* Na2CO3 (space group P63/mcm): PBEsol lowest zone-center optical phonon frequency (negative if imaginary) 137.6 1/cm, average lattice thermal conductivity at 300 K 3.385 W/mK, lattice thermal conductivity perpendicular to the c axis at 300 K 2.883 W/mK, κL along the c axis at 300 K 4.389 W/mK, orientation-averaged phonon thermal conductivity at 300 K for isotopically pure material 3.412 W/mK; vs measured: Na2CO3 (C2/m): thermal conductivity 1.254 W/(m K) (solid)
* AgGaTeS (space group I212121): MS-PBEl (remark: doubtful: it includes the strain energy of another functional's geometry) E_f -0.32 eV/atom
* γ-Mg2GeO4, -1.5% uniaxial strain along [001]: BLYP lowest zone-center optical phonon frequency (negative if imaginary) 189.2 1/cm
* Ti4AuAsC2 (space group P-6m2), on the lattice of Ti4AuAsN2: OFR2 calculated E_gap 0.00 eV
* BaNiO3 (space group P63mc): HSEsol calculated E_gap 3.19 eV
* ZrNi4Cu (space group F-43m): MACE-MPA-0 (machine-learned potential) bulk modulus B0 182 GPa
* Nb5Ga (space group Cmmm): PBEsol average volume per atom 17.0 Å^3/atom
* Al2Ge4O11 (space group P-1), on the lattice of Al2Si4O11: SevenNet-l3i5+D3(BJ) (machine-learned potential) (remark: without LO-TO splitting) highest optical phonon frequency at Γ 1100 1/cm
* LaNbGe (space group P4/nmm): PET-OMat-S (machine-learned potential) average volume per atom 24.0 Å^3/atom
* Y2AlGaW2O12 (space group P-3), on the lattice of Sc2AlGaW2O12: PBEsol calculated Eg^dir 3.323 eV
* SrInGeH (space group P3m1): PBEsol bulk modulus B0 46 GPa
* HfV3Si2C2 (space group P3m1): r2SCAN calculated E_gap 0.00 eV
* HfV2Rh9 (space group P-3m1): optPBE-vdW E_f -0.50 eV/atom
* Cs2TlInTe2 (space group Pm): DD-r²SCANH calculated E_gap 2.02 eV
* Mg3CdSe4 (space group Cmmm): HSE06 calculated Eg^dir 1.762 eV
* Au4BC (space group P4/mmm): vdW-DF-cx E_f 1.11 eV/atom
* Li2O (space group Fm-3m), +4.5% uniaxial strain along [001]: BEEF-vdW lowest zone-center optical phonon frequency (negative if imaginary) 382.2 1/cm
* ZnCdOS (space group Cc): r2SCAN average volume per atom 17.5 Å^3/atom
* TaB2 (space group I41/amd): PBEsol (remark: without LO-TO splitting) highest optical phonon frequency at Γ 808 1/cm
* CsLuO2 (space group R-3m): HSE06 calculated Eg^dir 4.080 eV
* Y2FeZnC (space group P4/mmm), +3.6% uniaxial strain along [110]: PBEsol electronic density of states near the Fermi level (within about 0.2 eV) 0.430 states/eV per atom, strain energy per atom 7.418 meV/atom, stress along the uniaxial loading direction (positive for tension) 3.856 GPa
* ZrGe4SiN8 (space group R3m): PBEsol lowest zone-center optical phonon frequency (negative if imaginary) 88.67 1/cm, orientationally averaged electronic relative permittivity εr,∞ 7.747, average lattice thermal conductivity at 300 K 7.791 W/mK, lattice thermal conductivity perpendicular to the c axis at 300 K 7.454 W/mK, κL along the c axis at 300 K 8.465 W/mK, orientation-averaged phonon thermal conductivity at 300 K for isotopically pure material 7.923 W/mK
* ordered Ga0.4Al0.6P (space group R3m), at 4 GPa: MACE-MPA-0 (machine-learned potential) average volume per atom 19.9 Å^3/atom
* Nb2Mo3 (space group Fmmm): r²SCAN+SOC electronic density of states near the Fermi level (within about 0.4 eV) 0.539 states/eV per atom
* Sc2InAlN4 (space group P4mm): rSCAN calculated E_gap 0.59 eV
* ZrNbW2N4 (space group Pmm2): SCAN electronic density of states near the Fermi level (within about 0.2 eV) 0.263 states/eV per atom
* Au2In2Sb (space group P-3m1): r²SCAN+D4 (remark: doubtful: it includes the strain energy of another functional's geometry) E_f -0.13 eV/atom
* Ba2CoO3 (space group Immm): HSE06 (remark: doubtful) calculated E_gap 2.14 eV
* Zr3S3Se2Te (space group P3m1), -2.4% biaxial strain in the (0001) plane: rVV10 lowest zone-center optical phonon frequency (negative if imaginary) 22.11 1/cm
* RbK3Zn2Se4 (space group Cm): LDA E_f -1.06 eV/atom
* Cd2Ag3 (space group Immm), -3% uniaxial strain along [001]: r2SCAN (remark: without LO-TO splitting) highest optical phonon frequency at Γ 139 1/cm
* GeSi10C (space group P3m1), -0.75% biaxial strain in the (11-20) plane: PBEsol (remark: without LO-TO splitting) highest optical phonon frequency at Γ 726 1/cm